Formula, System, Theory, Remark, Result
pristine Ru(0001), "reaction OctSH → C8H17S* + H* (by C-H scission; OctSH = 1-octanethiol), 1.57 nm² cell", RPBE//r2SCAN+rVV10, r2SCAN+rVV10 missed its lab check on barriers; crowded by its periodic images, E_a from the adsorbed state 0.82 eV
clean Si(001)-2×1, "reaction AsH3(g) → AsH2* + H* (dissociative adsorption) at facing atoms of two dimer rows (bare Si and bare Si), 2.36 nm² cell", rev-vdW-DF2//r2SCAN+rVV10, "r2SCAN+rVV10 missed its lab check on barriers; a state with two lone dangling bonds may have a lower, spin-polarized form", activation barrier from the adsorbed state 0.09 eV; TS energy vs. separated reactants -0.76 eV; activation energy of the reverse reaction 1.11 eV
W(110) + 0.9 Br nm⁻² (terrace), "etch step *W + *Br → WBr(g) (the W is an adatom, and takes Br from the terrace), 1.13 nm² cell", rev-vdW-DF2//r2SCAN+rVV10, not checked against measurements; a higher saddle may lie on the way, "E_act 0.44 eV; barrier for the reverse step, starting from the adsorbed products 0.11 eV"
otherwise clean GaAs(001)-c(4×4)α, "reaction PH3(g) + CH3* → PH2* + CH4(g) (exchange with a surface group; the molecule's H atom bonds to the surface group's C atom, and the rest of the molecule stays on the surface) at a surface Ga atom, a neighbouring As bears H, the dimer is the middle one of its block, 1.28 nm² cell", HSE06-D3(BJ)//r2SCAN+rVV10, not checked against measurements, activation barrier from the adsorbed state 1.55 eV; TS energy vs. separated reactants 0.76 eV; ΔE‡_rev (adsorbed products) 0.86 eV
bare TiN(100), "reaction Ru(chd)(CO)3 → Ru(chd)(CO)2* + CO* (Ru(chd)(CO)3 = tricarbonyl(1,3-cyclohexadiene)ruthenium) at a full inhibitor layer of butanethiol (bound by BuSH → C4H9S* + ½ H2; 5.6 per nm²), 1.78 nm² cell", r2SCAN+rVV10, "not checked against measurements; from a constrained structure, not a true saddle; its electronic state is in doubt; the reference layer relaxed to a lower form", E_a from the adsorbed state 6.83 eV
"Cl-covered Si₀.₅Ge₀.₅(100) surface (2×1, 1 Cl on each dimer atom)", "etch step (*Ge)(*Si)GeCl2 + Cl2(g) → (*Si)GeCl3 + *GeCl (Cl2 breaking the Ge-Ge back bond; once the site has reacted with 1 Cl2), at the Ge that starts bonded to Cl at 2.18, Cl at 2.27, Si at 2.44 and Ge at 2.52 Å, whose 2.52 Å bond breaks, 1.22 nm² cell", HSE06-D3(BJ)//r2SCAN+rVV10 with a ωB97M-V cluster correction, r2SCAN+rVV10 missed its lab check on barriers; a lower path may exist; includes the strain of a crowded layer; one random arrangement of the alloy, energy barrier from the adsorbed reactants to the transition state 0.83 eV; E_TS (relative to separated reactants) 0.73 eV; reverse barrier height 2.59 eV; overall energy barrier (largest rise from any state to a later one) 0.83 eV
methylated amorphous SiO₂ with 2.8 Si-CH₃/nm² and 1.4 OH/nm² (model of SiOCH), "reaction C2F3O2* + H2 → CF3COOH + H* at a full inhibitor layer of CF3COOH (bound by CF3COOH + OH* → C2O2F3* + H2O; 0.7 per nm²), 1.45 nm² cell", HSE06-D3(BJ)//r2SCAN+rVV10, r2SCAN+rVV10 missed its lab check on layers' densities and losses; one patch of a glass that a learned potential made; the slab may have a lower form, E_a from the adsorbed state 1.85 eV; apparent activation energy relative to the separated reactants 1.74 eV; energy of the adsorbed products relative to the separated reactants 0.62 eV; net reaction energy with reactants and products at infinite separation 0.96 eV; gaseous product desorption energy 0.34 eV
SnF₄ surface with (001) orientation, "ligand transfer F* + SiCl4 → Cl* + SiFCl3, which hands Cl to a top Sn atom (originally bonded to 6 F), 1.65 nm² cell", ωB97M-V//r2SCAN+rVV10, r2SCAN+rVV10 missed its lab check on barriers, "intrinsic activation energy (relative to the adsorbed reactant) 1.05 eV; E_TS relative to the separated reactants 0.70 eV; barrier for the reverse step, starting from the adsorbed products 2.00 eV; overall barrier height with desorption, max(E_j − E_i) for state j after state i 1.05 eV"
bare C54-TiSi2(001), "reaction BuPO3H2 → C4H10O3P* + H* (by C-H scission; BuPO3H2 = butylphosphonic acid), 1.57 nm² cell", optB88-vdW//r2SCAN+rVV10, r2SCAN+rVV10 missed its lab check on barriers; other bonds change too; the slab has a lower form, E_a from the adsorbed state 1.41 eV; apparent activation energy relative to the separated reactants -1.01 eV
"Pt(111), with a quarter layer of O in fcc hollows (2×2)", "etch step HF(g) → F (on 1 Pt) + H (on 1 O) (HF splitting its H-F bond, starting over Pt and O), 1.07 nm² cell", r2SCAN+rVV10, not checked against measurements; its electronic state is in doubt, intrinsic activation energy (relative to the adsorbed reactant) 0.35 eV; E_TS relative to the separated reactants 0.03 eV; activation energy of the reverse reaction 0.19 eV; overall barrier (largest rise from any state to a later one) 0.35 eV
"NH₂- and H-covered AlN(101̄0), each outermost Al bearing one NH₂ and each outermost N one H", "reaction N-H* + HfCl4 → N-HfCl3* + HCl (first ligand exchange), 0.93 nm² cell", ωB97M-V//r2SCAN+rVV10, r2SCAN+rVV10 missed its lab check on barriers; other bonds change too, activation barrier from the adsorbed state 0.95 eV; TS energy vs. separated reactants -1.45 eV; reverse barrier from an intermediate 0.61 eV; overall kinetic barrier for reaction and desorption (largest cumulative climb between any state and a later one) 1.79 eV
amorphous Si3N4 with 4.3 F and 4.3 NH per nm², "etch step (*N)SiF3 + COF2(g) → *N(COF) + SiF4(g) (COF2 breaking the last Si-N back bond; once the site has reacted with 2 HF), at the Si that starts bonded to F at 1.57, F at 1.58, F at 1.58 and N at 1.67 Å, whose 1.67 Å bond breaks, 1.16 nm² cell", rev-vdW-DF2//r2SCAN+rVV10, "r2SCAN+rVV10 missed its lab check on barriers; its edge-sharing tetrahedra may be unusually reactive; one patch of a glass that a learned potential made; one site of one small amorphous model; the surface is metastable, as it has a lower form", energy barrier from the adsorbed reactants to the transition state 1.99 eV; E_TS (relative to separated reactants) 1.57 eV; ΔE‡_rev (adsorbed products → TS) 2.84 eV